Computed values

Ar at the bcc Mo Σ9 (114)[1-10] symmetric tilt GB, A = 0.84 nm² per solute by RPBE (remark: only its sign in r2SCAN was checked against measurements) -> solute-induced change in the work of separation per solute atom in the Rice-Wang model, solute staying where cleavage leaves it (negative = embrittling) -5.14 eV
Si_Al substitution at the metastable configuration of the coincidence-site-lattice interface between Al-terminated θ-CuAl2(001) and Ta-terminated WC-type TaN(0001), 1 solute per 1.08 nm², 3:15 surface unit cell match, twist angle 15°, TaN strain 0.1% and -3.7% by RPBE (remark: the same calculation in r2SCAN missed its lab check; an idealized interface, with no sites tried inside the TaN; the clean interface may be only metastable; the fracture surfaces are metastable; the conductor would break within itself first) -> Rice-Wang change in work of separation per solute atom, solute on the TaN fracture surface (negative if embrittling) -0.82 eV